First-principles data

r²SCAN predicts that GaAlAs2 (P-4m2) with Zn on 3.12% of the Al sites (3.4×10²⁰ cm⁻³) (ordered alloy, periodic array of neutral dopants, at the undoped r2SCAN lattice, no spin-orbit coupling) (remark: the same calculation in HSE06 missed its lab check) has a computed change in the band gap on doping (between the host-like band edges) of -0.044 eV.

TASK on r2SCAN geometries predicts that rutile GeO2 (P42/mnm) containing 7.5×10²⁰ cm⁻³ substitutional F on O sites (1.04% site fraction) (periodic array of neutral dopants, at the undoped r2SCAN lattice, no spin-orbit coupling) (remark: the same calculation in HSE06 missed its lab check) has a computed change in the band gap on doping (between the host-like band edges) of -0.045 eV.

TASK on r2SCAN geometries predicts that SnO2 (P42/mnm) at a substitutional Se doping level of 5.7×10²⁰/cm³ (1.04% of O positions) (periodic array of neutral dopants, at the undoped r2SCAN lattice, site symmetry m, no spin-orbit coupling) (remark: the same calculation in HSE06 missed its lab check; another form is close in energy, and other methods may prefer it; other states lie between the host-like edges) has a computed change in the band gap on doping (between the host-like band edges) of 0.088 eV.

r²SCAN gives AlAs (F-43m) at a substitutional Mg doping level of 6.8×10²⁰ cm⁻³ (Al-site dopant fraction x = 3.12%) (periodic array of neutral dopants, at the undoped r2SCAN lattice, no spin-orbit coupling) (remark: the same calculation in HSE06 missed its lab check) a computed change in the band gap on doping (between the host-like band edges) of -0.024 eV.

HSE06 on r2SCAN geometries gives Ce-substituted InGaZnO4 (R3m, 11.1% of the Zn sublattice, 1.4×10²¹ cm⁻³) (crystal with Ga and Zn in separate layers, periodic array of neutral dopants, at the undoped r2SCAN lattice, no spin-orbit coupling) (remark: this method missed its lab check) a computed change in the band gap on doping (between the host-like band edges) of 0.066 eV.

TASK on r2SCAN geometries predicts that Si3Ge (P-4m2) with a substitutional Tl concentration of 7.5×10²⁰/cm³ (2.08% of Si lattice sites) (ordered alloy, periodic array of neutral dopants, site beside 2 Si and 2 Ge, at the undoped r2SCAN lattice, site symmetry mm2, no spin-orbit coupling) (remark: the same calculation in HSE06 missed its lab check; another form is close in energy, and other methods may prefer it) has a computed change in the band gap on doping (between the host-like band edges) of -0.150 eV.

r²SCAN gives Be_B-doped cubic BN (F-43m) at 6.25% B-site occupancy (5.3×10^21 cm^-3) (periodic array of neutral dopants, at the undoped r2SCAN lattice, no spin-orbit coupling) (remark: the same calculation in HSE06 missed its lab check) a computed change in the band gap on doping (between the host-like band edges) of 0.009 eV.

TASK on r2SCAN geometries gives ZnTe (F-43m) at a substitutional Cu doping level of 5.6×10²⁰ cm⁻³ (Zn-site dopant fraction x = 3.12%) (periodic array of neutral dopants, at the undoped r2SCAN+rVV10 lattice, no spin-orbit coupling) (remark: the same calculation in HSE06 missed its lab check) a computed change in the band gap on doping (between the host-like band edges) of -0.131 eV.

TASK on r2SCAN geometries predicts that GaSb (F-43m) with Sn on 3.12% of the Sb sites (5.5×10²⁰ cm⁻³) (periodic array of neutral dopants, at the undoped r2SCAN+rVV10 lattice, no spin-orbit coupling) (remark: the same calculation in HSE06 missed its lab check) has a computed change in the band gap on doping (between the host-like band edges) of -0.026 eV.

HSE06 on r2SCAN geometries gives rutile GeO2 (P42/mnm) with Ta on 6.25% of the Ge sites (2.2×10²¹ cm⁻³) (periodic array of neutral dopants, at the undoped r2SCAN lattice, no spin-orbit coupling) (remark: this method missed its lab check; other states lie between the host-like edges) a computed change in the band gap on doping (between the host-like band edges) of 0.305 eV.

LAK on r2SCAN geometries gives BAs (F-43m) at a substitutional Si doping level of 5.7×10²⁰ cm⁻³ (B-site dopant fraction x = 1.56%) (periodic array of neutral dopants, at the undoped r2SCAN lattice, no spin-orbit coupling) (remark: the same calculation in HSE06 missed its lab check) a computed change in the band gap on doping (between the host-like band edges) of -0.047 eV.

LAK on r2SCAN geometries predicts that Ge-doped α-Ga2O3 (R-3c) with 6.25% of the Ga sites substituted (2.6×10²¹ cm⁻³) (periodic array of neutral dopants, at the undoped r2SCAN lattice, no spin-orbit coupling) (remark: the same calculation in HSE06 missed its lab check) has a computed change in the band gap on doping (between the host-like band edges) of -0.192 eV.

HSE06 on r2SCAN geometries predicts that CdTe (F-43m) at a substitutional Sb doping level of 4.5×10²⁰ cm⁻³ (Te-site dopant fraction x = 3.12%) (periodic array of neutral dopants, at the undoped r2SCAN+rVV10 lattice, no spin-orbit coupling) (remark: this method missed its lab check) has a computed change in the band gap on doping (between the host-like band edges) of -0.111 eV.

r²SCAN gives Zr-doped α-Ga2O3 (R-3c) with 3.12% of the Ga sites substituted (1.3×10²¹ cm⁻³) (periodic array of neutral dopants, at the undoped r2SCAN lattice, no spin-orbit coupling) (remark: the same calculation in HSE06 missed its lab check) a computed change in the band gap on doping (between the host-like band edges) of 0.127 eV.

TASK on r2SCAN geometries gives Zn2SnO4 (P4122) with 12.5% Hf substitution for Sn (1.5×10²¹ cm⁻³) (periodic array of neutral dopants, at the undoped r2SCAN lattice, no spin-orbit coupling) (remark: the same calculation in HSE06 missed its lab check) a computed change in the band gap on doping (between the host-like band edges) of 0.171 eV.

r²SCAN gives GaAlAs2 (P-4m2) with a substitutional C concentration of 6.8×10²⁰/cm³ (3.12% of As lattice sites) (ordered alloy, periodic array of neutral dopants, at the undoped r2SCAN lattice, no spin-orbit coupling) (remark: the same calculation in HSE06 missed its lab check) a computed change in the band gap on doping (between the host-like band edges) of -0.031 eV.

r²SCAN predicts that InP (F-43m) with Tl on 6.25% of the In sites (1.2×10²¹ cm⁻³) (periodic array of neutral dopants, at the undoped r2SCAN+rVV10 lattice, no spin-orbit coupling) (remark: the same calculation in HSE06 missed its lab check) has a computed change in the band gap on doping (between the host-like band edges) of -0.113 eV.

r²SCAN predicts that hydrogen-doped Zn2SnO4 (P4122) with H substituting on 1.56% of O sites (7.7×10²⁰ cm⁻³) (periodic array of neutral dopants, site beside 3 Zn and 1 Sn, at the undoped r2SCAN lattice, site symmetry 1, no spin-orbit coupling) (remark: the same calculation in HSE06 missed its lab check) has a computed change in the band gap on doping (between the host-like band edges) of 0.130 eV.